Computed values

F_ad on the Al-terminated Al3Ta(110) slab already carrying 9.3 C adatoms per nm², 1.4 nm² surface supercell; rev-vdW-DF2 (remark: the surface itself rearranges; the layer rearranges into a lower form than its reference; the search may have missed a lower arrangement of the layer; may include a further rebuilding of the surface); shortest bond from adsorbate F to surface Al: 1.86 Å